Relaxed structures from a DFT study of these cases:
- a Ge dangling bond (backed by two Si and one Ge) with added OH near the interface of SiO2 on relaxed Si0.25Ge0.75(001)
- a Ge dangling bond (backed by two Si and one Ge) near the interface of SiO2 on relaxed Si0.25Ge0.75(001)

They can include metastable forms and reference structures, such as a clean host or a free molecule. Learned potentials proposed many of the starting structures, and made any amorphous part.

A periodic cell (Ge70H4O73Si66), relaxed in HSE06:
213
Lattice="11.2212 0 0 0 11.2212 0 0.0683 0.5976 30.4881" pbc="T T T"
O 10.565 5.571 0.115
O 11.138 0.31 0.37
Ge 6.678 1.169 0.501
Ge 1.672 7.418 0.49
O 5.377 9.293 0.465
O 3.584 11.116 0.456
Si 4.8 4.824 0.729
Si 6.684 6.378 0.743
Si 0.971 1.481 0.808
Si 10.086 10.366 0.834
Si 9.635 4.497 0.901
Si 5.884 8.369 1.723
Si 2.763 0.378 1.821
Ge 5.674 2.932 1.93
Ge 2.908 5.815 1.88
Ge 8.344 0.185 2.033
Ge 0.105 8.641 1.968
Ge 11.059 3.037 2.109
Ge 8.315 5.75 2.339
Ge 4.173 1.606 3.331
Ge 1.461 4.406 3.337
Ge 4.3 7.267 3.289
Ge 7.051 9.818 3.326
Ge 1.585 10.029 3.317
Ge 9.866 7.275 3.429
Ge 9.712 1.597 3.517
Ge 7.012 4.186 3.593
Ge 0.039 0.138 4.745
Si 2.919 8.627 4.747
Ge 5.588 11.306 4.686
Si 2.832 3.008 4.76
Ge 5.571 5.746 4.789
Ge 0.033 5.784 4.78
Si 8.48 8.614 4.83
Si 8.441 2.939 4.991
Ge 1.439 1.596 6.133
Ge 1.477 7.226 6.123
Ge 7.064 7.167 6.143
Ge 6.997 1.486 6.188
Si 4.177 4.366 6.173
Si 9.862 4.382 6.202
Si 4.232 9.976 6.157
Si 9.859 9.983 6.17
Ge 2.848 0.159 7.545
Ge 5.636 8.595 7.537
Ge 0.031 2.985 7.566
Ge 5.591 2.962 7.55
Ge 2.823 5.775 7.562
Ge 8.461 5.766 7.577
Ge 0.031 8.598 7.558
Ge 8.466 11.346 7.58
Ge 4.205 1.582 9.011
Ge 9.843 1.579 8.99
Ge 7.051 4.334 8.983
Ge 1.44 4.361 9.003
Ge 4.225 7.2 8.973
Ge 9.833 7.2 9.003
Ge 1.456 9.975 8.999
Ge 7.055 9.952 8.997
Si 2.844 2.998 10.398
Si 8.472 2.972 10.379
Ge 11.217 5.742 10.4
Ge 5.61 5.755 10.373
Si 2.86 8.588 10.389
Si 8.436 8.59 10.392
Ge 0.026 11.38 10.411
Ge 5.64 11.378 10.399
Si 9.807 9.966 11.733
Ge 1.464 1.614 11.798
Ge 7.086 1.601 11.783
Si 9.82 4.332 11.773
Si 4.21 4.372 11.762
Ge 1.455 7.157 11.752
Ge 7.029 7.184 11.766
Si 4.239 9.965 11.751
Ge 5.654 3.055 13.147
Ge 8.424 5.727 13.139
Ge 11.185 8.55 13.074
Ge 2.909 11.387 13.148
Ge 11.24 3.015 13.213
Ge 2.826 5.718 13.204
Ge 5.587 8.576 13.185
Ge 8.487 11.369 13.178
Ge 1.391 9.958 14.412
Ge 9.837 7.101 14.539
Ge 4.342 1.612 14.571
Ge 9.848 1.6 14.63
Ge 4.137 7.196 14.635
Ge 7.087 9.924 14.573
Ge 1.445 4.346 14.727
Ge 6.994 4.461 14.669
Si 8.515 8.535 15.924
Si 2.661 8.605 15.916
Ge 0.094 11.354 15.937
Si 2.885 2.873 16.031
Si 8.411 3.005 15.967
Ge 5.751 11.368 15.986
Ge 11.239 5.838 16.122
Ge 5.569 5.923 16.133
Ge 3.756 10.393 17.022
Si 2.03 0.887 17.12
Si 10.317 9.527 17.097
Si 7.203 1.549 17.333
Si 0.833 7.847 17.251
Si 4.265 4.297 17.364
Si 7.077 7.381 17.416
Ge 9.888 4.212 17.462
O 11.046 2.907 17.905
O 8.384 0.905 18.301
O 7.783 6.255 18.349
Si 5.551 2.686 18.526
O 3.305 5.064 18.499
O 6.513 8.524 18.464
H 3.976 10.024 18.488
O 9.898 9.966 18.631
O 1.873 0.822 18.782
H 0.133 2.971 18.812
O 1.022 7.704 18.901
O 4.364 1.646 18.987
Si 8.893 5.503 19.244
Si 9.008 11.091 19.372
Si 2.93 1.604 19.722
O 0.896 5.222 19.653
Si 2.392 4.633 19.759
O 9.953 6.61 19.788
O 2.25 3.052 19.868
O 6.245 3.207 19.893
Si 0.333 6.71 19.973
Si 6.667 9.149 19.951
O 7.725 10.36 20.043
O 9.967 0.62 20.468
O 8.155 4.85 20.536
O 5.222 9.687 20.478
Si 6.71 4.273 20.989
O 7.148 8.002 21.005
O 5.583 5.427 21.056
O 3.191 1.018 21.187
O 2.993 5.136 21.155
O 3.978 7.52 21.277
O 0.677 7.148 21.483
Si 4.226 5.987 21.712
Si 4.431 9.004 21.725
Si 10.567 11.473 21.938
O 3.142 9.847 22.184
O 10.066 9.963 22.172
O 0.957 11.464 22.173
O 6.841 3.487 22.379
Si 2.564 11.356 22.371
Si 6.936 8.002 22.612
O 5.544 8.805 22.911
O 9.923 1.25 23.025
Si 0.505 6.904 23.067
O 6.888 6.492 23.168
O 4.209 5.835 23.318
O 11.019 5.489 23.384
O 8.149 8.69 23.371
Si 9.668 9.15 23.494
O 10.748 7.998 23.71
O 3.097 0.65 23.809
O 1.923 6.998 23.816
Si 6.573 3.048 23.902
O 5.208 2.212 24.056
O 7.735 2.022 24.342
Si 9.343 1.959 24.352
O 9.883 3.455 24.371
Si 3.204 6.307 24.497
Si 10.138 5 24.648
Si 7.167 5.923 24.661
O 6.559 4.421 24.782
O 8.765 5.829 24.83
O 9.673 10.068 24.785
Si 4.089 1.379 24.867
O 2.801 5.013 25.355
O 3.932 7.387 25.446
O 9.808 1.214 25.711
O 3.208 2.446 25.686
O 6.522 6.983 25.713
O 4.756 11.578 25.947
O 10.967 5.171 26.014
Si 10.225 10.906 26.005
O 0.616 10.776 26.115
Si 3.225 3.877 26.41
Si 5.189 7.592 26.442
O 5.22 9.158 26.866
O 4.655 4.195 27.082
Si 4.509 10.582 27.217
O 9.582 10.297 27.358
O 2.904 10.434 27.373
Si 1.423 11.026 27.5
O 2.188 3.838 27.619
Si 10.728 5.084 27.599
O 1.325 1.378 27.802
O 5.007 6.715 27.789
O 9.226 5.584 27.959
O 10.942 3.558 28.139
Si 5.238 5.169 28.224
O 6.799 4.764 28.346
O 0.578 6.091 28.288
Si 1.174 2.865 28.383
Si 10.302 9.753 28.698
O 0.638 10.231 28.671
O 5.037 11.159 28.655
O 10.347 8.157 28.869
Si 8.069 5.435 29.074
Si 0.175 7.081 29.509
H 7.432 2.317 29.743
O 4.522 4.982 29.659
O 7.531 6.83 29.747
O 1.552 2.832 29.944
O 9.5 10.386 29.94
O 8.668 4.48 30.257
Si 5.101 11.332 30.292
H 2.744 9.034 30.44

A periodic cell (Ge70H4O73Si66, charge +2), relaxed in HSE06:
213
Lattice="11.2212 0 0 0 11.2212 0 0.0683 0.5976 30.4881" pbc="T T T"
O 10.569 5.572 0.139
O 11.135 0.307 0.377
O 5.387 9.297 0.446
Ge 6.674 1.175 0.491
Ge 1.669 7.424 0.487
O 3.589 11.112 0.461
Si 4.795 4.822 0.722
Si 6.681 6.374 0.733
Si 0.972 1.475 0.809
Si 10.082 10.363 0.833
Si 9.633 4.494 0.908
Si 5.884 8.373 1.704
Si 2.766 0.377 1.818
Ge 5.672 2.934 1.926
Ge 2.905 5.821 1.871
Ge 8.338 0.192 2.023
Ge 0.104 8.643 1.969
Ge 11.06 3.035 2.108
Ge 8.308 5.755 2.338
Ge 4.169 1.613 3.33
Ge 1.459 4.413 3.327
Ge 4.295 7.275 3.275
Ge 7.047 9.824 3.314
Ge 1.583 10.033 3.318
Ge 9.86 7.281 3.425
Ge 9.704 1.601 3.508
Ge 7.006 4.192 3.59
Ge 0.032 0.148 4.736
Si 2.921 8.633 4.743
Ge 5.584 11.308 4.677
Si 2.826 3.02 4.754
Ge 0.029 5.788 4.771
Ge 5.564 5.757 4.778
Si 8.475 8.625 4.822
Si 8.439 2.946 4.987
Ge 1.424 1.615 6.123
Ge 1.471 7.234 6.112
Ge 7.057 7.18 6.132
Ge 6.99 1.493 6.177
Si 4.171 4.38 6.164
Si 9.859 4.39 6.197
Si 4.233 9.982 6.157
Si 9.853 9.996 6.162
Ge 2.838 0.179 7.522
Ge 5.585 2.975 7.533
Ge 0.026 8.61 7.543
Ge 5.637 8.601 7.542
Ge 0.025 3.002 7.575
Ge 2.818 5.789 7.555
Ge 8.456 5.78 7.561
Ge 8.459 11.358 7.571
Ge 4.189 1.603 8.988
Ge 9.823 1.595 8.99
Ge 7.046 4.349 8.962
Ge 1.436 4.391 9.007
Ge 4.216 7.207 8.976
Ge 9.826 7.214 8.985
Ge 1.451 9.996 8.976
Ge 7.062 9.966 9
Si 2.847 3.022 10.393
Si 8.447 2.994 10.375
Ge 5.607 5.752 10.371
Ge 11.21 5.781 10.398
Si 2.851 8.619 10.372
Si 8.449 8.599 10.396
Ge 5.619 11.398 10.37
Ge 11.239 11.389 10.395
Si 9.808 4.358 11.749
Ge 1.441 7.222 11.747
Si 4.235 9.986 11.734
Si 9.829 9.972 11.743
Ge 1.448 1.638 11.768
Ge 7.03 1.625 11.763
Si 4.215 4.375 11.781
Ge 7.025 7.192 11.752
Ge 8.42 5.741 13.127
Ge 2.905 11.418 13.119
Ge 8.441 11.378 13.102
Ge 5.625 3.039 13.218
Ge 11.227 3.04 13.176
Ge 2.829 5.782 13.157
Ge 5.578 8.599 13.166
Ge 11.217 8.6 13.155
Ge 9.794 1.595 14.521
Ge 9.814 7.122 14.541
Ge 7.095 9.931 14.536
Ge 1.444 10.071 14.494
Ge 4.235 1.594 14.645
Ge 1.447 4.413 14.636
Ge 4.154 7.218 14.626
Ge 7 4.484 14.675
Si 8.419 2.972 15.921
Si 8.498 8.555 15.928
Ge 11.195 11.397 15.915
Si 2.823 3.004 16.031
Si 2.657 8.599 15.986
Ge 5.821 11.405 16.007
Ge 0.055 5.868 16.08
Ge 5.577 5.934 16.136
Si 10.285 9.538 17.122
Ge 4.165 10.022 17.117
Si 1.222 1.69 17.255
Si 0.801 7.85 17.302
Si 7.257 1.583 17.387
Ge 9.898 4.239 17.359
Si 4.279 4.337 17.388
Si 7.096 7.363 17.411
O 0.066 2.822 17.964
O 8.444 0.935 18.329
O 7.884 6.235 18.281
O 1.86 0.859 18.535
Si 5.534 2.667 18.528
O 3.37 5.118 18.549
O 6.477 8.472 18.474
H 3.972 10.106 18.627
O 9.894 9.961 18.659
O 4.36 1.548 18.812
H 0.373 3.09 18.846
O 0.981 7.662 18.933
Si 8.903 5.434 19.24
Si 9.005 11.083 19.413
Si 2.94 1.534 19.572
O 2.302 3.012 19.731
O 0.949 5.165 19.66
Si 2.46 4.609 19.785
O 9.97 6.483 19.843
O 6.064 3.129 19.98
Si 0.348 6.639 20.02
Si 6.662 9.11 19.972
O 7.687 10.353 20.005
O 8.101 4.705 20.424
O 9.963 0.617 20.489
O 5.205 9.622 20.477
O 3.142 0.877 21.001
Si 6.667 4.207 21.01
O 7.178 7.976 21.008
O 5.606 5.419 21.08
O 3.04 5.022 21.207
O 3.949 7.462 21.277
O 0.707 7.091 21.506
Si 4.414 8.942 21.737
Si 4.241 5.946 21.755
Si 10.569 11.463 21.968
O 0.963 11.455 22.142
O 3.136 9.808 22.176
O 10.063 9.952 22.173
Si 2.569 11.328 22.309
O 6.879 3.46 22.398
Si 6.953 7.967 22.625
O 5.542 8.744 22.899
O 9.94 1.246 23.045
Si 0.519 6.883 23.104
O 6.929 6.458 23.17
O 11.035 5.471 23.411
O 4.23 5.823 23.353
O 8.15 8.69 23.37
Si 9.672 9.142 23.507
O 3.139 0.697 23.694
O 10.755 7.99 23.702
O 1.945 6.995 23.826
Si 6.601 3.029 23.933
O 5.227 2.211 24.057
Si 9.358 1.946 24.383
O 7.75 1.99 24.364
O 9.877 3.448 24.383
Si 3.215 6.301 24.532
Si 10.152 4.985 24.68
Si 7.193 5.911 24.682
Si 4.088 1.375 24.837
O 6.593 4.406 24.797
O 9.682 10.069 24.785
O 8.79 5.833 24.855
O 2.799 5.006 25.371
O 3.943 7.39 25.461
O 9.835 1.202 25.732
O 3.198 2.437 25.651
O 6.531 6.983 25.706
O 4.715 11.544 25.909
O 10.988 5.148 26.037
Si 10.237 10.888 26.021
O 0.625 10.745 26.126
Si 3.225 3.853 26.409
Si 5.205 7.589 26.456
O 5.239 9.155 26.875
O 4.658 4.172 27.078
Si 4.505 10.572 27.209
O 9.581 10.274 27.363
O 2.906 10.398 27.388
Si 1.428 10.997 27.516
O 2.191 3.807 27.618
Si 10.737 5.06 27.622
O 1.334 1.35 27.813
O 5.024 6.696 27.788
O 9.233 5.563 27.967
O 10.947 3.532 28.155
Si 5.242 5.147 28.222
O 6.803 4.742 28.348
O 0.585 6.068 28.313
Si 1.18 2.838 28.389
O 5.034 11.176 28.638
Si 10.297 9.733 28.707
O 0.634 10.209 28.685
O 10.34 8.137 28.876
Si 8.07 5.419 29.076
Si 0.173 7.07 29.518
H 7.435 2.335 29.743
O 4.522 4.968 29.658
O 7.53 6.817 29.744
O 1.565 2.818 29.949
O 9.496 10.372 29.947
O 8.668 4.474 30.269
Si 5.101 11.337 30.275
H 2.744 9.042 30.448
